First-principles data

## Hf2S in P63/mmc, (10-10) surface, 8.8 Å film
PET-OMat-S (machine-learned potential) results
surface energy: 1.9 J m⁻²

## ordered Mg0.5Cd0.5S0.5Se0.5(11-20) in P3m1, #156, 8.3 Å thick film
BLYP results
remark: doubtful: it includes the strain energy of another functional's geometry
surface energy: 0.3 J m⁻²

## L12 Fe3Ga in Pm-3m, (111) surface, 6.3 Å film
r2SCAN meta-GGA results
remark: doubtful: it includes the strain energy of another functional's geometry
surface energy: 2.0 J m⁻²

## AuCdSb(110) in F-43m, #216, 11.8 Å thick film
GGA-PBEsol results
remark: doubtful: it includes the strain energy of another functional's geometry
surface energy: 0.6 J m⁻²

## ordered Sn0.5Ge0.5S0.5Se0.5(11-20) in R3m, #160, 6.0 Å thick film
PET-OMAD-S (machine-learned potential) results
surface energy: 0.5 J m⁻²

## Zr2Ti2NbN5(100) in C2/m, #12, 8.9 Å thick film
r2SCAN meta-GGA results
remark: doubtful: it includes the strain energy of another functional's geometry
surface energy: 2.6 J m⁻²

## Pb3SSeTe(11-20) in P3m1, #156, 8.7 Å thick film
r2SCAN meta-GGA results
remark: doubtful: it includes the strain energy of another functional's geometry
surface energy: 0.3 J m⁻²

## TiTa2NbO8(010) in Imm2, #44, 3.4 Å thick film
r2SCAN meta-GGA results
remark: doubtful: it includes the strain energy of another functional's geometry
surface energy: 1.1 J m⁻²

## La3LuO6(010) in Cm, #8, 7.7 Å thick film
r2SCAN meta-GGA results
surface energy: 1.0 J m⁻²

## NiCu2(001) in I4/mmm, #139, 10.6 Å thick film
GGA-PBE results
remark: doubtful: it includes the strain energy of another functional's geometry
surface energy: 1.5 J m⁻²

## Mg2Zn2S3Se in P3m1, (11-20) surface, 5.9 Å film
r2SCAN meta-GGA results
surface energy: 0.6 J m⁻²

## L12 Au3Ag(111) in Pm-3m, #221, 9.4 Å thick film
PET-OMAD-S (machine-learned potential) results
surface energy: 1.0 J m⁻²

## BeCdZnSe3(11-20) in P3m1, #156, 7.9 Å thick film
PET-OMAD-S+D3(BJ) (machine-learned potential) results
surface energy: 0.5 J m⁻²

## fcc Co(111), 18.0 Å thick film
DFT-LDA results
remark: doubtful: it includes the strain energy of another functional's geometry
surface energy: 2.9 J m⁻²
experiment: Co (Fm-3m): mean surface energy = 2.282 J/m² (high temperature, near melting point)

## CoMn(110) in Pm-3m, #221, 9.9 Å thick film
MACE-MPA-0 (machine-learned potential) results
surface energy: 2.1 J m⁻²

## InGaS3 in R32, (10-10) surface, 5.5 Å film
GGA-PBEsol results
surface energy: 0.2 J m⁻²

## Sc2AlN3 in Cmc21, (100) surface, 10.6 Å film
PW91 results
remark: doubtful: it includes the strain energy of another functional's geometry
surface energy: 1.4 J m⁻²

## C49 ZrSi2(001), 3.7 Å thick film
GGA-PBE results
surface energy: 1.6 J m⁻²

## NaCl-type LuBi(001), 6.2 Å thick film
GGA-PBE results
surface energy: 0.4 J m⁻²

## BeO(001) in P42/mnm, #136, 9.4 Å thick film
Tersoff (force field) results
surface energy: 1.6 J m⁻²

## TiSi(100) in Cmmm, #65, 5.5 Å thick film
GGA-PBE results
surface energy: 1.6 J m⁻²

## TiIrSi2(010) in P21/m, #11, 6.0 Å thick film
GGA-PBE results
remark: doubtful: it includes the strain energy of another functional's geometry
surface energy: 1.4 J m⁻²

## ordered Zr0.5Ti0.5Si(100) in Pmn21, #31, 3.7 Å thick film
GGA-PBEsol results
remark: doubtful: it includes the strain energy of another functional's geometry
surface energy: 2.1 J m⁻²

## rock-salt MgSe(110) in Fm-3m, #225, 7.8 Å thick film
vdW-DF results
surface energy: 0.7 J m⁻²